At the PBEsol level, Mg3Al2N4 [C2/c] shows a total (electronic + ionic) dielectric constant of 15.6. According to PET-OMAD-S (machine-learned potential), SnGe4SSe4 [#12] (biaxially strained by +1.5% in the (001) plane, cell otherwise fixed) has an elastic strain energy of 4.334 meV atom⁻¹ and a mean biaxial stress (tension positive) of 2.037 GPa.